First-principles data

We ran r²SCAN on CaPbZrTiO6 [P4mm, #99] (remark: doubtful) and found that its harmonic mean of the directional hole effective masses is 0.819 mₑ.
We ran GGA-PBE on SnSb2S2Te2 [I-4m2, #119] (remark: doubtful) and found that its average DOS within approximately ±0.2 eV of the Fermi level is 0.363 states/eV per atom.
We ran GGA-PBEsol on TaZrC2 [R-3m, #166] (lattice fixed to that of TaNbC2) and found that its lowest Γ-point phonon frequency excluding acoustic modes (imaginary reported as negative) is 180.7 cm⁻¹.
We ran MACE-MPA-0 (machine-learned potential) on SbFeNi2O6 [R3, #146] and found that its atomic volume is 11 A^3/atom.
When Ag7Cu5Sn3Sb [Pmm2] (+2.25% shear strain between [001] and [010]) is calculated with GGA-PBE, the average DOS within approximately ±0.4 eV of the Fermi level is 0.268 states/eV per atom, the energy relative to the unstrained structure is 0.329 meV per atom and the τ is 0.301 GPa.
When ordered Si0.5Ge0.5C7 [Imm2, #44] is calculated with GGA-PBE, the atomic volume is 7 A^3/atom.
When Cd3MnTe4 [Pmm2, #25] (+4.5% (001) biaxial strain, out-of-plane dimension fixed) is calculated with B3LYP, the net magnetic moment μ is 0.0 μ_B/atom.
We ran WC on WMoS3Se [P3m1, #156] ((0001)-plane biaxial strain: -0.75%) and found that its calculated E_gap is 0.7 eV.
We ran GGA-PBE on ordered InP0.8As0.2 [I-4, #82] (at 2 GPa) and found that its atomic volume is 26 A^3/atom.
When ordered Sn0.125Si0.375Ge0.5 [R3m, #160] ((0001)-plane biaxial strain: -1.5%) is calculated with GGA-PBE, the a-axis length is 4.001 Å, the c is 40.22 Å, the ρ_calc is 4.409 g cm⁻³, the mean nearest-neighbour distance is 2.439 Å, the minimum first-shell coordination distance d_min of Sn is 2.561 Å and the first-shell Sn bond distance (max.) is 2.673 Å.
We ran GGA-PBEsol on MgCdS2 [R-3m] (-1.5% biaxial strain in the (0001) plane) and found that its harmonic mean of the directional hole effective masses is 0.689 mₑ.
When Pt3PdGeSi3 [Pm, #6] ((010)-plane biaxial strain: +3%) is calculated with r²SCAN, the average DOS within approximately ±0.2 eV of the Fermi level is 0.263 states/eV per atom.
We ran GFN1-xTB (tight binding) on an ultrathin sheet of W3S5Se (+0.75% uniaxial strain along the shortest lattice vector) and found that its electron effective mass m* is 0.40 mₑ.
When Ge5Si [P-3m1, #164] ((0001)-plane biaxial strain: -2%) is calculated with SCAN, the calculated E_gap is 0.2 eV.
We ran r²SCAN on CSi5 [P-6m2] and found that its atomic volume is 17 A^3/atom.
We ran HSE on TiSn3S7Se [P3m1, #156] (-2.4% [1-100] uniaxial strain) and found that its calculated lowest direct bandgap is 0.751 eV.